Calculated properties

Q: What does HISS give for AcCuTeO6 (P312, No. 149)?
A: The calculated band gap is 3.30 eV.